Computed values

## Cu3TaTe4 (P-43m), (110) surface
r²SCAN+rVV10 results
specific surface energy: 0.70 J/m²

## Cu2PbO2 (C2/c, No. 15), temperature: 300
derived from AMSET without the carriers' screening of phonons (r²SCAN's bands fitted to HSE06's, with spin-orbit coupling), and from the phonons' Boltzmann equation (r²SCAN+U) results
peak p-type ZT at 600 K with the lattice thermal conductivity scaled from 300 K: 0.26

## BeZnTe2 (Pna21, No. 33)
Meep, on r²SCAN with the gap of HSE06 results
efficiency of one zone of a flat lens at a wavelength of 633 nm: 77 %

## PtLuH (P63/mmc, No. 194)
HSE06 results
calculated Eg^dir: 0.93 eV

## Dy2Ni2Pb (P4/mbm)
PBEsol results
formation energy: -0.50 eV per atom

## AlZn2Nb (P4/mmm, No. 123)
r2SCAN results
formation energy: -0.33 eV per atom

## FeTeSe (Pmn21, No. 31)
r²SCAN+rVV10 results
magnetic moment per atom: 0.00 Bohr magnetons per atom

## Ca2PbGeTe4 (Cmmm)
G₀W₀@r²SCAN (with r²SCAN's spin-orbit coupling added) results
calculated minimum direct band gap (G0W0+SOC): 0.66 eV
calculated energy difference between the lowest direct and fundamental quasiparticle gaps (G₀W₀ including spin–orbit coupling): 0.00 eV

## GaRbTe2 (C2/m, No. 12)
r²SCAN+rVV10 results
mass density: 4.66 g/cm³
cohesive energy Ec: 3.04 eV per atom

## CaNaKSiS4 (P21, No. 4)
r2SCAN results
average sound velocity vm: 2.80 km s⁻¹
maximum sound velocity over all directions: 5.95 km s⁻¹
slowest speed of sound in any crystal direction: 1.66 km s⁻¹
characteristic acoustic impedance of the polycrystalline material: 10.6 MRayl
Cahill–Watson–Pohl κL,min at T = 300 K: 0.62 W m⁻¹ K⁻¹

## Zn3CuC2 (P3m1, No. 156)
r2SCAN results
current spin polarization (I_maj − I_min)/(I_maj + I_min): 0.00 %
lowest plasma frequency ωp along any direction: 0.72 eV
maximum directional plasma frequency ωp,max: 7.51 eV
product of bulk resistivity and electron mean free path: 14.0 10⁻¹⁶ Ω m²
ρλ along the best axis: 9.4 10⁻¹⁶ Ω m²
ρλ figure of merit along the least favorable axis: 899.0 10⁻¹⁶ Ω m²

## ScY2Na3S6 (C2/m, No. 12)
Meep, on r²SCAN with the gap of HSE06 results
wire-grid polarizer extinction ratio at 193 nm: 38.3 dB
wire-grid transmission for the passed polarisation at 193 nm: 25 %